Calculated properties

We ran r²SCAN on La₂Mg₂In₃ (space group Cmcm) and found that its cell volume per atom is 28.1 Å^3/atom.

When VNiPt (space group Pmmn) is calculated with r²SCAN, the density of states at the Fermi energy is 0.69 per eV per atom.

We ran r²SCAN on La₂ScIr₄Sb₃ (space group P-4m2) and found that its volume-specific absorption cross-section σ_abs/V of a small sphere in H₂O (400–700 nm) is 11 μm²/μm³ and its volume-specific absorption cross-section σ_abs/V of a small sphere in H₂O (700–1350 nm) is 5.9 μm²/μm³.

When ZrTi₃C₂Se₂ (space group P3m1) is calculated with r²SCAN, the ΔEf is -1.24 eV per atom.